Computed values

Cs4BeSb2 (R-3m, rhombohedral); GGA-PBEsol; θ_D from the mean sound velocity: 103.1 K